DFT results

DFT (PBEsol) predicts that a V(Br)⁰ center (site 2 of 2) in monoclinic AgMnBr₃ (space group C2/m, no. 12) (30-atom cell, from the pure elements) has a formation energy of 2.93 eV.
DFT (PBEsol) gives a neutral Sr interstitial in SrRu2GeAs (space group I4mm) (25-atom cell, from the pure elements) a formation energy of 4.72 eV.
DFT (r2SCAN) predicts that a hafnium atom occupying a titanium lattice site (Hf$_\text{Ti}$) (8-fold site) in Ti$_{5}$Sb$_{3}$ (space group P6$_{3}$/mcm, #193) (substituted fraction x = 1/20) has a substitution energy of 0.38 eV.
r2SCAN+SOC predicts that V substituting for Co (6-fold site) in Hf4Co7Ge6 (space group Im-3m) (7.14% V) has a density of states within about 0.4 eV of the Fermi level of 0.473 states/eV per atom.
DFT (LDA) gives a niobium atom occupying a tantalum lattice site (Nb$_\text{Ta}$) in MoTaZr$_{2}$C$_{4}$ (space group P1, #1) (substituted fraction x = 1/4) (remark: doubtful: the cells may differ in a second way, such as a distortion that only some of them made, so their differences needn't come from the stated change) a density of states within about 0.4 eV of the Fermi level of 0.346 states/eV per atom.
BLYP predicts that the (100) surface of TiSi2C3 (space group Imm2) (9.4 Å film) has an electron affinity of 3.27 eV.
HISS predicts that a sheet of GeSbTe3 (space group R-3) (2 layers) has a calculated band gap of 1.07 eV.
hybrid DFT (HSE06) gives Hg$_{4}$PbSe$_{5}$ (space group Imm2, #44) a volume of 31.4 Å³/atom.
DFT (r2SCAN) gives a cadmium atom occupying a tungsten lattice site (Cd$_\text{W}$) in monoclinic tungsten diphosphide (substituted fraction x = 1/12) a substitution energy of 3.47 eV.
DFT (PBEsol) predicts that SnZnPSb(010) (space group Cc, #9) (4.2 Å thick) has a surface energy of 0.53 J/m2.
PET-MAD-S 1.6 (machine-learned potential) predicts that Ga$_{2}$Ru$_{8}$TaZr$_{5}$ (space group P2/m, #10) has a volume of 16.2 Å³/atom.
hybrid DFT (HSE06) predicts that BiSn$_{2}$Sr$_{2}$(110) (space group Cmmm, #65) (8.7 Å thick) has a calculated band gap of 0.00 eV.